Within DFT-HSE06, CdZn₅STe₃Se₂ in Pm (in the unit cell of MgZn₅STe₃Se₂) is found to have a theoretical minimum direct band gap of 1.689 eV.